With r²SCAN+rVV10, we obtain for HfZnN2 (P3m1, #156) a calculated least direct gap of 2.96 eV.